Calculated properties

- ScRu2P2 (I4/mmm, no. 139): OFR2 density of states within about 0.2 eV of the Fermi level 0.393 states/eV per atom
- Mg4Au3Sn (R-3m, no. 166): MS-PBEl density of states within about 0.2 eV of the Fermi level 0.301 states/eV per atom
- TiFeNiZn (F-43m), on the lattice of TiFeNiAl: WC density of states within about 0.2 eV of the Fermi level 0.323 states/eV per atom, mean Fermi velocity 2.771 10⁵ m/s, largest spin moment on one atom 0.000 μB
- RhAgNiAl5 (P3m1, no. 156), under 2 GPa pressure: r²SCAN density of states within about 0.2 eV of the Fermi level 0.215 states/eV per atom
- V2Cr2Al5 (Immm), -1% biaxial strain in the (001) plane: optPBE-vdW density of states within about 0.2 eV of the Fermi level 0.749 states/eV per atom, spin polarisation near the Fermi level -1.37 %, largest spin moment on one atom 1.005 μB
- USi2 (I41/amd, no. 141): LAK density of states within about 0.2 eV of the Fermi level 1.479 states/eV per atom
- Ba2SrRuS6 (R-3): TM density of states within about 0.2 eV of the Fermi level 0.750 states/eV per atom, spin polarisation near the Fermi level -20.45 %, largest spin moment on one atom 1.570 μB
- BaLa2Ir (R-3m), on the lattice of BaLa2Co: r²SCAN density of states within about 0.2 eV of the Fermi level 0.888 states/eV per atom, mean Fermi velocity 3.346 10⁵ m/s
- Ir7Zn (Fm-3m, no. 225): HSE (remark: doubtful) density of states within about 0.2 eV of the Fermi level 0.532 states/eV per atom
- beta-MoB2 (R-3m, no. 166): r²SCAN density of states within about 0.2 eV of the Fermi level 0.298 states/eV per atom
- ScCo2Ga (Cmcm, no. 63): r²SCAN density of states within about 0.2 eV of the Fermi level 0.441 states/eV per atom, spin polarisation near the Fermi level -0.88 %, largest spin moment on one atom 1.250 μB
- Pt2ZnGe2 (P-3m1), at 4 GPa: r²SCAN density of states within about 0.2 eV of the Fermi level 0.381 states/eV per atom
- Sc4RhAu2Ga (R-3m, no. 166): MS2 density of states within about 0.2 eV of the Fermi level 0.604 states/eV per atom
- CoPdNi (Imm2, no. 44), biaxially strained by -1.6% in the (001) plane: GGA-PBEsol density of states within about 0.2 eV of the Fermi level 0.928 states/eV per atom, mean Fermi velocity 3.083 10⁵ m/s, spin polarisation near the Fermi level -70.15 %, largest spin moment on one atom 1.838 μB, orbital moment of the most magnetic element 0.076 μB, energy relative to the unstrained cell 7.121 meV/atom
- Rh4CoAl5 (P4/mmm, no. 123): r²SCAN+rVV10 density of states within about 0.2 eV of the Fermi level 0.221 states/eV per atom, spin polarisation near the Fermi level 17.70 %, largest spin moment on one atom 0.714 μB
- Hf2Ru3N5 (I4/mmm, no. 139), lattice parameters set to Hf2Ti3N5 values: r²SCAN density of states within about 0.2 eV of the Fermi level 0.414 states/eV per atom, spin polarisation near the Fermi level -40.27 %, largest spin moment on one atom 1.166 μB